Simulation summary

Q: What does DFT-HSE06 give for ZnCN2 (#166) (+1% [1-100] uniaxial strain)?
A: The theoretical minimum direct band gap is 4.743 eV.

Q: What does DFT-r2SCAN give for the barium vanadium oxide BaV4O6 (#123) (at the lattice parameters of BaNb4O6) (remark: doubtful)?
A: The net spin moment is 0.06 Bohr magnetons per atom.

Task: estimate the DFT-PBEsol result for CsK2AsO4 (#121) (-1% [110] uniaxial strain).
Answer: CBM effective mass 0.43 mₑ

Task: estimate the HSE06+D3(BJ) result for CTe2 (Pbcn).
Answer: theoretical energy band gap 1.34 eV

Task: estimate the rev-vdW-DF2 result for Nb2CN (#164) (+1.5% (10-10) biaxial strain, out-of-plane dimension fixed).
Answer: D(E) averaged from about 0.4 eV below to about 0.4 eV above EF 0.413 states/eV per atom

Task: estimate the DFT-PBEsol result for PuRu (Pm-3m) (+2.4% uniaxial strain along [110], other dimensions held) (remark: doubtful).
Answer: D(E) averaged from about 0.2 eV below to about 0.2 eV above EF 2.530 states/eV per atom, average electron speed at the Fermi level 1.659 10⁵ m/s, spin polarisation near the Fermi level 79.12 %, max. atomic spin moment ms 4.463 μB, strain energy per atom 5.233 meV atom⁻¹ and stress along the uniaxial loading direction (positive for tension) 3.653 GPa

Task: estimate the DFT-PBEsol result for intermetallic BaZnPb2 (#139).
Answer: D(E) averaged from about 0.2 eV below to about 0.2 eV above EF 0.470 states/eV per atom, Hill shear modulus 18.28 GPa, Young's modulus (Voigt–Reuss–Hill average) 47.43 GPa, c11 59.95 GPa, c12 26.99 GPa and c13 30.92 GPa

Q: What does DFT-HSE06 give for AgCuZnSiSe4 (#82)?
A: The volume per atom is 22.9 Å³ per atom.

Q: What does DFT-PBEsol give for Mg4Hg4S7Se (#156)?
A: The theoretical energy band gap is 0.48 eV.

Task: estimate the DFT-HSE06 result for the strontium copper germanide SrCu4Ge3 (#123).
Answer: lowest zone-center optical phonon frequency (negative if imaginary) 45.07 cm-1

Q: What does DFT-PBEsol give for the cesium manganese fluoride Cs2MnF6 (#164)?
A: The max. atomic spin moment ms is 2.696 μB and the median optical transition energy E_med is 10.68 eV.

Q: What does DFT-PBEsol give for SrCaO2 (P-3m1) (P-3m1 order with 38% unlike pairs)?
A: The theoretical energy band gap is 3.02 eV.